First-principles data

## Ba2HfO6Re [P4/mmm]
r²SCAN results
formation energy: -3.0 eV atom⁻¹

## SnTi3 [Pm-3n]
r²SCAN results
formation energy: -0.3 eV atom⁻¹

## Nb3SBr7 [P3m1]
r²SCAN+rVV10 results
crystallographic density Dx: 5.22 g/cm³
signed distance to the hull of all other phases (positive above): -56 meV per atom
atomisation energy per atom: 4.27 eV atom⁻¹

## FLaNa2O4Si [I4/mcm]
GGA-PBEsol results
atomic volume: 12 Å³ per atom

## Bi4CoNiO8 [P4cc]
r²SCAN+U results
total magnetic moment per atom: 0.0 μ_B/atom

## F2NaNi [P4/mmm]
r²SCAN results
crystallographic density Dx: 4.20 g/cm³
signed distance to the hull of all other phases (positive above): 340 meV per atom
atomisation energy per atom: 3.88 eV atom⁻¹

## Mn3Pd3P2 [P-62m]
r²SCAN results
crystallographic density Dx: 7.68 g/cm³
signed distance to the hull of all other phases (positive above): 72 meV per atom
atomisation energy per atom: 4.08 eV atom⁻¹
density of states at the Fermi level: 0.43 per eV per atom

## LuAlB4 [Cmmm]
GGA-PBE results
bulk modulus: 182 GPa

## Br6MoRb2 [I4/mmm]
r²SCAN results
crystallographic density Dx: 4.15 g/cm³
signed distance to the hull of all other phases (positive above): -48 meV per atom
atomisation energy per atom: 3.02 eV atom⁻¹

## O5SiV2 [Fddd]
r²SCAN+U results
max. AM spin splitting: 0.16 eV
mean altermagnetic band splitting: 0.044 eV
E(lowest non-altermagnetic order) − E(lowest altermagnetic order): 0.8 meV per magnetic atom

## Cs2H4Mg [I4/mmm]
r²SCAN results
formation energy: -0.3 eV atom⁻¹

## CuO3Y [R3m]
r²SCAN results
atomic volume: 12 Å³ per atom